Calculated properties

a (1 0 0)-oriented stannite Cu2HgSiTe4 surface (space group I-42m, no. 121) (15.2 Å thick film) was studied in GGA-PBEsol, where its CBM depth below vacuum equals 4.71 eV.

Mg3CuAl3Ge2 (space group P-62m, no. 189) was studied in PBEsol+D3(BJ), where its bulk modulus B equals 82 GPa.

Within vdW-DF-C09, Mn9Si2Ge (space group P-3m1, no. 164) (remark: doubtful: it includes the strain energy of another functional's geometry) is found to have a mixing energy relative to Mn3Ge and Mn3Si in the Pm-3m structure of 52.05 meV/atom.

The (100) surface of Ag2SnS2Te (space group Cmc21) (6.1 Å film) was studied in GGA-PBEsol, where its CBM depth below vacuum equals 4.33 eV.

Cl at the F position in LiOsF6 (space group R-3, no. 148) (with 4.17% chlorine) was studied in r2SCAN meta-GGA, where its calculated widest DOS gap near the Fermi level EF equals 1.670 eV and its calculated energy gap between occupied and unoccupied states equals 1.670 eV.

Bi2Te3 (bismuth telluride) (space group Pnma, no. 62) was studied in r2SCAN+D3(BJ), where its lattice parameter along the a axis equals 13.12 Å, its b equals 4.348 Å, its cell parameter along the c axis equals 12.31 Å, its density ρ equals 7.573 g/cm^3, its mean nearest-neighbour (NN) spacing equals 2.976 Å and its mean interlayer distance equals 6.561 Å. Measurements on Bi2Te3 (tetradymite structure, R-3m) find a density of 7.86 g/cm³ (from X-ray cell).

a (11-20)-oriented Ba2Zn2O2SeTe surface (space group P3m1, no. 156) (6.3 Å thick film) was studied in HSE06 hybrid DFT, where its mean nearest-neighbour (NN) spacing equals 2.164 Å, its distance between the top and bottom atomic planes of the slab equals 4.702 Å and its minimum nearest-neighbour distance equals 1.832 Å.

Within r2SCAN meta-GGA, a (0 0 1)-oriented Hf2Mo2C3 surface (space group C2/m, no. 12) (5.2 Å thick film) is found to have a surface energy of 2.42 J/m^2.

A sheet of HfVS2Te2 (space group P2/m, no. 10) (layer number N = 1) was studied in rev-vdW-DF2, where its electron work function equals 5.24 eV.

Within HSE06+D3(BJ), a neutral H interstitial in Pt5S5Se3Te2 (space group P3m1) (45-atom cell, from the pure elements) (remark: doubtful: it includes the strain energy of another functional's geometry) is found to have a defect formation enthalpy ΔHf of 0.60 eV.

Within r2SCAN+rVV10, a (3 1 1)-oriented L12 Fe3Ga surface (5.4 Å thick film) is found to have a magnetic moment per atom of 2.00 Bohr magnetons per atom.

wurtzite boron phosphide (space group P6_3mc, no. 186) was studied in r2SCAN+D3(BJ), where its calculated widest DOS gap near the Fermi level EF equals 1.135 eV and its calculated energy gap between occupied and unoccupied states equals 1.135 eV. In experiments on BP (F-43m), the band gap is 2.0 eV (298 K).